{"formula": "hexafluorobutadiene adsorbed on fluorinated monoclinic HfO2(-111), with 18.3 F per nm²", "case": "coverage 0.76 per nm², intact", "xc": "r2SCAN+rVV10", "remark": "the surface is metastable, as it has a lower form", "energy cost of deforming the surface to its adsorbed geometry [eV]": 0.10, "adsorbate distortion energy [eV]": 0.03, "adsorbate-surface interaction energy E_int at the adsorbed geometry [eV]": -0.78, "adsorption energy contribution from nonlocal vdW correlation [eV]": -0.41}